First-principles data

crystal, space group, theory, result
AsSeI, P3m1, r²SCAN+rVV10, ρ 5.43 g/cm3; energy relative to the most stable decomposition products 38 meV/atom; cohesive energy (E_coh) 2.55 eV atom⁻¹
CePbSr4O8, P2/m, DFT (r2SCAN), optical dielectric constant calculated with r2SCAN 4.17